Calculated properties

Formula & Case & Theory & Remark & Energy of substitution [eV] \\
\hline
cubic TiAl$_{3}$ & Pb substituting for Al (Pb$_\text{Al}$), 1 in 24 & r²SCAN+SOC & doubtful & 2.2 \\
full-Heusler MnCo$_{2}$Al & Ru substituting for Co (Ru$_\text{Co}$), 1 in 16 & DFT-PBEsol & - & 0.2 \\